DFT results

Task: estimate the r2SCAN result for an O vacancy with added NH near the interface of amorphous HfO2 on amorphous InGaZn4O7 (0.6 Å into the amorphous InGaZn4O7 from interface 1) (remark: one site in one model; a nearby site is lower; a lower state of another sort isn't counted; includes a wider rearrangement of the stack; a lower structure may be missing; the passivant doesn't stay bonded at the defect; an unsure charge correction; its depth differs with its charge; not checked against measurements).
Answer: binding energy with respect to a gas-phase NH radical (positive when bound) for EF at the valence band edge of amorphous InGaZn4O7 6.74 eV and energy gained on binding a free NH radical with the Fermi energy at midgap in amorphous InGaZn4O7 4.10 eV

Q: What does HSE06 give for V_O with NH added near the interface of o-Hf0.5Zr0.5O2(100) on a-Al2O3 (0.0 Å deep in a-Al2O3, measured from interface 1) (remark: one site in one model; not checked against measurements)?
A: The Eb (positive if bound) relative to an isolated NH radical at fixed charge 0 is 6.51 eV and the binding energy (positive if bound) relative to a free NH radical (Fermi level at the CBM of orthorhombic Hf0.5Zr0.5O2) is 6.24 eV.